{"compound": "H/Si(111) with one H atop every surface Si atom", "system": "one impact of a neutral 25 eV Ar atom, normal incidence, aimed 0.1 Å from the highest Si atom, on a line passing 0.10 Å from an H 1.5 Å above the top and 0.10 Å from an Si at the top, slab at 0 K", "method": "r²SCAN molecular dynamics", "remark": "not checked against measurements; one trajectory, not a mean", "number of bonds of the slab remaining broken among retained atoms, after relaxation": 3, "number of bonds formed in the slab between the remaining atoms after relaxation": 7}
{"compound": "amorphous oxide of In and Ga in the atomic ratio 2:1", "system": "In atom (with a share of the trapped electrons; neighbours O at 2.09, 2.11 and 2.25 Å; nearest metal In at 2.89 Å; 1.64 Å from the defect) at an O vacancy (charge 0; the missing O was bonded to 3 In; nearest metals In at 1.6 Å, In at 1.9 Å, In at 2.3 Å, In at 3.3 Å and In at 3.5 Å)", "method": "HSE06 on r²SCAN geometries", "remark": "such values missed their lab check, which had only other elements; a learned potential made the glass; the sign means little, as η is near 1", "¹¹⁵In C_Q [MHz]": -193, "ηQ": 0.88}
{"compound": "amorphous oxide of Ga and Zn in the atomic ratio 2:1", "system": "Ga atom (bonded to 4 O; 3.05 Å from the defect) at an O vacancy (charge +2; the missing O was bonded to 2 Ga and 1 Zn; nearest metals Ga at 2.0 Å, Ga at 2.4 Å, Zn at 2.9 Å, Ga at 3.0 Å and Zn at 3.7 Å)", "method": "DFT-r2SCAN", "remark": "not checked against measurements; a learned potential made the glass; includes a lasting rearrangement of the glass; without the cell's charged background, about 0.2 eV higher per unit of positive charge; with the core hole its sign may differ", "Ga 1s binding energy shift in the initial-state approximation, relative to the Ga mean in the pristine film [eV]": 0.23, "ΔEB(Ga 1s, initial state) with respect to the same site in the defect-free cell [eV]": 0.42}
{"compound": "a-MgSiO3", "system": "reaction Mg-O + HCl → Mg-Cl + H-O of one molecule with one Mg-O bond, at one representative 1.92 Å Mg–O bond, attacked Mg coordinated by 6 O, leaving O by 1 Si and 2 Mg at 127° and 128° to that bond", "method": "PBE0-D3(BJ) on r²SCAN+rVV10 geometries", "remark": "a learned potential made the glass; the molecule falls apart with no barrier", "calculated product-state energy gap of the cell at the Gamma point [eV]": 6.45}
{"compound": "HfO2(-111) (monoclinic), bare then modified, O ⟶ 2 F at 0.8 nm⁻²", "system": "recoil ejection of HfF2 from the surface, collective outward surface-normal recoil of 21.24 eV on HfF2 with its co-shared ligands, 5 Hf-O and 3 F-Hf substrate bonds, Hf 1.23 Å below the highest atom, 1.31 nm² cell, 0 K, one trajectory, ejecta = kicked atoms and ligands that came along, less those that separated", "method": "r²SCAN molecular dynamics", "kinetic energy associated with the fragment's normal velocity at 129.7 fs [eV]": 2.51, "kinetic energy associated with the fragment's normal velocity at 171.08 fs [eV]": 1.37, "kinetic energy associated with the fragment's normal velocity at 222.78 fs [eV]": 0.96}
{"compound": "Al(CH3CH(CH2)CH3)2Cl adsorbed on Al/Cu-terminated θ-CuAl2(101)", "method": "detailed balance with unit sticking on r²SCAN+rVV10//rev-vdW-DF2", "remark": "the same calculation in rev-vdW-DF2 missed its lab check on binding energies", "log₁₀ of the desorption rate coefficient in s⁻¹ at 200 °C": 0.3, "log₁₀ of the desorption rate coefficient in s⁻¹ at 300 °C": 3.4, "log₁₀ of the desorption rate coefficient in s⁻¹ at 400 °C": 5.5}
{"compound": "(Al, W)-codoped t-HfO2 (P42/nmc) with dopants on 6.25% and 3.12% of cation sites, respectively", "system": "zero stress, one Hf29Al2WO64 special quasirandom structure (SQS)", "method": "r²SCAN+rVV10", "remark": "this method missed its lab check; the tetragonal cell is distorted, and is tetragonal only on average", "⟨ε^S⟩, static relative permittivity": 27.8, "smallest principal static relative permittivity, strain-clamped": 16.7, "intermediate principal static κ at fixed strain": 30.6, "greatest principal value of the static relative permittivity tensor at zero strain change": 36.1}
{"compound": "amorphous InGaZnO4 capped with amorphous Al2O3", "system": "added Cl atom (bonded to 3 Al at 2.26 to 2.44 Å; 5.2 Å into the amorphous Al2O3 from the interface) at an O vacancy with added Cl (charge +1; 5.2 Å into the amorphous Al2O3 from the interface) in a stack", "method": "r²SCAN ΔSCF on HSE06 geometries", "remark": "atoms' shifts narrowly missed their lab check; one small model of the interface", "core-level Cl 2p3/2 binding energy (on a scale that puts the mean O 1s line of the amorphous Al2O3 at 531 eV, calibrated to one measured line of each element) [eV]": 200.45}
{"compound": "gaseous MoCl3Br2", "system": "name: dibromotrichloromolybdenum", "method": "G0W0@ωB97X-D3(BJ)//ωB97X-D3(BJ)", "remark": "not checked against measurements", "BE of occupied level 13 (levels counted from the highest, degeneracies grouped) [eV]": 14.0, "BE of occupied level 14 (levels counted from the highest, degeneracies grouped) [eV]": 14.0, "BE of occupied level 15 (levels counted from the highest, degeneracies grouped) [eV]": 14.3, "BE of occupied level 16 (levels counted from the highest, degeneracies grouped) [eV]": 14.9, "BE of occupied level 17 (levels counted from the highest, degeneracies grouped) [eV]": 24.3, "BE of occupied level 18 (levels counted from the highest, degeneracies grouped) [eV]": 24.6}
{"compound": "rock-salt MgO co-substituted with 2 Sc at Mg sites and 2 N at O sites in 16 formula units", "system": "lowest arrangement found, stress-free, space group Fmmm", "method": "HSE06 on r²SCAN+rVV10 geometries", "remark": "not checked against measurements", "calculated electronic band gap [eV]": 5.53}
{"compound": "Cu(acac)2 adsorbed on Al/Cu-terminated η2-CuAl(001) (axes b < c < a)", "system": "acac: acetylacetonate", "method": "rev-vdW-DF2", "zero-point energy change on adsorption (ΔZPE) [eV]": -0.05, "net Bader charge of the adsorbate [e]": -1.90, "Δφ on adsorption at 1.48 nm² per adsorbate [eV]": -0.83, "highest harmonic wavenumber of the adsorbate [cm^-1]": 3103}
{"compound": "zinc-blende InP", "space_group": "F-43m, no. 216", "system": "V_{P}-N_{P} complex, charge +3, atom: In with 1 N at 2.16 Å, 2 P at 2.53 Å and 1 In at 3.40 Å, 2.2 Å from the defect", "method": "PBEsol ΔSCF on r²SCAN geometries", "remark": "such values missed their lab check, which had only other elements; one k-point can split like atoms by about 0.3 eV; less sure, as charge may have moved towards the hole", "In 3d binding energy shift with respect to the pristine bulk [eV]": 1.28}
{"compound": "2H-WSe2", "system": "P_{Se}-Mo_{W} complex, 2H polytype, at the measured lattice, charge -1, Cs symmetry, atom: the defect's P, with 2 W and 1 Mo as neighbours", "method": "DFT-r2SCAN", "single-atom spring constant k_max along the stiffest direction with all other atoms clamped [eV/Å²]": 15.0, "self-force constant along the middle principal axis with the rest of the lattice frozen [eV/Å²]": 12.2, "self-force constant along the softest principal axis with the rest of the lattice frozen [eV/Å²]": 11.2}
{"compound": "oxygen interstitial close to the amorphous HfO2/amorphous InGa3Zn2O8 interface", "system": "within amorphous HfO2, 0.7 Å off interface 1, attached to 1 O in charge state q = +2, to 2 Hf and 2 Zn in charge state q = -2", "method": "DFT-r2SCAN", "remark": "one site in one model; the glass itself may hold the carrier; includes a wider rearrangement of the stack; not converged with the cell's size; the same calculation in HSE06 missed its lab check", "Fermi level above the amorphous InGa3Zn2O8 VBM at which charge states 0 and -2 have equal formation energy [eV]": 1.00}
{"compound": "β-Si3N4", "system": "Na_{i} defect, charge state +1, free-carrier scattering neglected, defect concentration 1 × 10²⁰ cm⁻³, directionally averaged", "method": "PBEsol (partly with r²SCAN force constants) + T-matrix and Boltzmann transport", "remark": "the same calculation in r2SCAN missed its lab check on dopants that give free carriers; the defect's scattering is probably a little low; this method makes the pure crystal's conductivity far too high; rough, as an atom is too loosely held to be harmonic", "κL at 200 K [W/(m K)]": 188, "κL at 400 K [W/(m K)]": 89.0, "κL at 600 K [W/(m K)]": 57.3}
{"compound": "reaction Rh(acac)(cod)* + O* → Rh(cyclo[CH2CH2CHCHCH2CHCHCH])(acac)* + OH* on Rh(211) precovered with 7.9 O per nm²", "system": "1.78 nm² cell, acac: acetylacetonate, cod: 1,5-cyclooctadiene", "method": "rev-vdW-DF2", "remark": "this method missed its lab check on clean surfaces' barriers; the surface itself rearranges; the layer rearranges into a higher form than its reference, and a lower one may exist", "barrier height from the separately adsorbed reactants [eV]": 1.78}
{"compound": "hexagonal MoC", "space_group": "P-6m2, no. 187", "system": "vacancy-assisted manganese migration, substitutional on the Mo site, paired with V_Mo", "method": "RPBE on r²SCAN geometries", "remark": "not checked against measurements; activation energies built on it missed their lab check", "in-plane migration barrier, (001) plane [eV]": 2.96, "upper bound on the barrier to 3D long-range migration, Em [eV]": 3.27, "E_saddle,max (solute hops) − E_min (solute–vacancy pair) [eV]": 2.45}
{"compound": "C", "space_group": "Fd-3m", "system": "Mg on C's site next to Si on C's site, charge +1, spin 1/2, about Cs symmetry, nucleus: C with 3 C at 1.52 to 1.54 Å and 1 Si at 1.82 Å, 3.0 Å from the atom with the most spin, mean of 2 alike", "method": "DD-PBE0 on HSE06 geometries", "remark": "probably depends on the cell's size", "¹³C Fermi contact term a [MHz]": 2.19, "anisotropic ¹³C HFC A_aniso (A∥ = A_iso + 2A_aniso) [MHz]": 2.72, "site spin magnetisation (Voronoi-cell integration) [electrons]": 0.020}
{"compound": "hydroxylated wurtzite ZnO(0001), with 5.6 bridging OH per nm²", "system": "C atom (bonded to 2 H and C, and to O of the surface) of intact adsorbed C2H4, coverage 0.92 per nm²", "method": "r²SCAN+rVV10", "remark": "the slab has an unscreened polarization field; a bond of the surface opens", "C–H bond length [Å]": 1.10, "r(C-C) [Å]": 1.52, "C–O(surf) bond length [Å]": 1.45, "height above the topmost non-hydrogen atom of the adsorbate-free surface [Å]": 1.3}
{"compound": "amorphous oxide with a metal composition of In:Ga:Zn = 1:2:1", "system": "Ga atom (bonded to 5 O; 3.88 Å from the defect) at an O vacancy (charge 0; the missing O was bonded to 1 In and 2 Zn; nearest metals Zn at 1.6 Å, In at 1.6 Å, Zn at 1.9 Å, Ga at 3.4 Å and Ga at 3.6 Å)", "method": "HSE06 on r²SCAN geometries", "remark": "such values missed their lab check; a learned potential made the glass; the sign means little, as η is near 1", "quadrupole interaction constant C_Q of the ⁷¹Ga nucleus [MHz]": 9.2}
{"compound": "ZrO2:Nd (Pca2₁, 6.25% cation-site substitution, 1.56% of O sites vacant for charge balance)", "system": "(001) film, εxx = εyy = 0%, single SQS cell (Zr30Nd2O63)", "method": "r²SCAN+rVV10", "average Bader charge of Nd [e]": 2.20, "average Bader charge of Zr [e]": 2.69, "average Bader charge of O [e]": -1.35}
{"compound": "reaction H2O2* → 2 OH* on Ir(111) precovered with 2.5 Me-amd per nm²", "system": "1.61 nm² cell, Me-amd: N,N'-dimethylacetamidinate", "method": "harmonic transition-state theory on optB88-vdW//rev-vdW-DF2", "remark": "the same calculation in rev-vdW-DF2 missed its lab check on clean surfaces' barriers", "log10 of the forward rate constant in s⁻¹ at 200 °C": 10.5, "log10 of the forward rate constant in s⁻¹ at 300 °C": 10.8, "log10 of the forward rate constant in s⁻¹ at 400 °C": 11.0, "log10 of the reverse rate constant in s⁻¹ at 300 °C, per site at unit coverages": -8.4}
{"compound": "hydroxylated (0001) surface of α-Al2O3 at a bridging OH coverage of 15.3 nm⁻²", "system": "band of the antisymmetric Mo-F stretch of F bonded to Mo (3 modes per cell) at the reacting site before the step O-MoF5* + H2O → O-MoF4(OH)* + HF (earlier: MoF6 binds at O-H and loses F as HF), in-plane cell area of 1.4 nm²", "method": "DFT-PBEsol", "remark": "not checked against measurements; less sure, as it couples to atoms that were held; rough, from few k-points", "IIR per cell (in-plane, x + y) [km/mol]": 530}
{"compound": "rutile GeO2", "system": "vanadium incorporated on the germanium sublattice", "method": "DFT-HSE06", "remark": "this method missed its lab check", "most positive stable charge state [e]": 1, "q_min (lowest stable charge state) [e]": -1}
{"compound": "interstitial C near the interface of SiO2 on the polar faces of 4H-SiC (model 3)", "system": "4.9 Å into the amorphous SiO2 from interface 1, the Si face, (0001), of 4H-SiC against SiO2, bonded to 1 O + 1 Si at charge +2, bonded to 1 O + 2 Si at charge -1", "method": "DFT-HSE06", "remark": "one site in one model; includes a wider rearrangement of the stack; the defect moves or rebonds away from this site; not converged with the cell's size; its depth differs with its charge; this method missed its lab check; includes rebonding", "ΔQ (+2/0) [amu^½ Å]": 11.2}
{"compound": "bare AlN(10-10) surface", "system": "ordered monolayer of the carboxylic acid C13H26O2 (R-COOH → RCOO* + H*, R = dodecyl, H* on a surface anion), grafting density 4.32 molecules/nm², 2 per simulation cell", "method": "optB88-vdW on rev-vdW-DF2 geometries", "remark": "not checked against measurements", "energy change per molecule on reaction of the gas with the uncoated surface (negative if energy is released) [eV]": -5.41}
{"compound": "gaseous In(OH)(Me-amd)2⁺", "system": "doublet, cation of: bis(N,N'-dimethylacetamidinato)(hydroxo)indium", "method": "ωB97X-D3(BJ)", "d(In–O) [Å]": 1.973, "shortest distance from the central indium atom to a ligand nitrogen atom [Å]": 2.134, "longest In(center)–N(ligand) distance [Å]": 2.378, "narrowest N–In–N angle [degrees]": 55, "maximum bond angle θ(N-In-N) [degrees]": 142, "smallest nitrogen–indium–oxygen angle [degrees]": 89}
{"compound": "non-crystalline InGaZnO4 formed by cooling at 3 kelvin per picosecond", "system": "In atom (neighbours O at 2.14, 2.18, 2.19, 2.41 and 2.43 Å; H at 1.78 Å; nearest metal Ga at 3.20 Å; 1.78 Å from the defect) at an O vacancy holding one H (charge -1; as H on metal; the missing O was bonded to 1 In, 1 Ga and 1 Zn; nearest metals Zn at 1.7 Å, In at 2.0 Å, Ga at 2.6 Å, Ga at 3.4 Å and Ga at 3.6 Å)", "method": "HSE06 on r²SCAN geometries", "remark": "such values missed their lab check, which had only other elements; a learned potential made the glass; metals trap two of the electrons, and in HSE06 such forms are almost never as stable as charge +1", "¹¹⁵In C_Q [MHz]": -371, "ηQ": 0.17}
{"compound": "α-GaN", "system": "Mn_{Ga}-Al_{Ga} complex, charge 0, spin 2, about Cs symmetry, nucleus: Al with 4 N at 1.87 to 1.90 Å, part of the defect, 3.2 Å from the atom with the most spin", "method": "PBEsol on HSE06 geometries", "²⁷Al quadrupolar coupling constant [MHz]": 0.57, "site spin magnetisation (Voronoi-cell integration) [electrons]": 0.011}
{"compound": "aluminum and chlorine co-doped monoclinic ZrO2 (P21/c) with cation-site and anion-site dopant fractions of 3.12% and 1.56% respectively", "system": "zero stress, one Zr31AlO63Cl special quasirandom structure (SQS)", "method": "r²SCAN+rVV10", "remark": "not checked against measurements", "B_VRH [GPa]": 172, "polycrystalline shear modulus in the Hill approximation [GPa]": 85}
{"compound": "decomposition of surface-bound (CH3)3CNH2 to surface-bound CH3C(CH2)(CH3)NH2 and H on Mo(110) with 5.3 coadsorbed Br atoms per nm²", "system": "in-plane cell area 1.12 nm²", "method": "r²SCAN+rVV10//rev-vdW-DF2", "remark": "the same calculation in rev-vdW-DF2 missed its lab check on clean surfaces' barriers; the layer rearranges into a higher form than its reference, and a lower one may exist", "barrier height from the adsorbed reactant to the transition state [eV]": 0.84, "difference in gas-referenced transition-state energy between the covered and clean surfaces (covered − clean) [eV]": 0.57}
{"compound": "4H-SiC", "system": "S_{Si} defect, 4H polytype, charge -1, spin 1/2, on the quasi-cubic site of Si, about Cs symmetry, nucleus: C with 4 Si at 1.88 to 1.89 Å, 2.96 Å from the atom with the most spin, mean of 2 alike", "method": "DFT-HSE06", "¹³C Fermi contact term a [MHz]": 20.8, "anisotropic ¹³C HFC A_aniso (A∥ = A_iso + 2A_aniso) [MHz]": 0.31, "site spin magnetisation (Voronoi-cell integration) [electrons]": 0.012, "s contribution to the site's PAW-sphere spin magnetisation [electrons]": 0.003}